DFT results

| Formula | Space group | System | Method | Remark | Result |
|---|---|---|---|---|---|
| HCHO adsorbed on Ru(10-15) | - | - | rev-vdW-DF2 | this method missed its lab check on binding energies | harmonic free energy of adsorption at 10 Pa (200 °C) -0.58 eV; harmonic free energy of adsorption at 10 Pa (300 °C) -0.34 eV; harmonic free energy of adsorption at 10 Pa (400 °C) -0.09 eV |
| InGaZnO4 | P2/m, monoclinic | defect pair of a vacancy on the Ga sublattice and a H interstitial (V_Ga–H_i), ordered cation arrangement, net magnetization 0 μB (q = 0), 1 μB (q = -1), local-minimum rather than ground-state structure for q = 0 | DD-r2SCAN | one charge is never the lowest (negative U); a lower electronic state was found | mass-weighted displacement ΔQ between the charge states (0/-1) 3.50 amu^½ Å; largest displacement of an atom between the charge states (0/-1) 0.24 Å |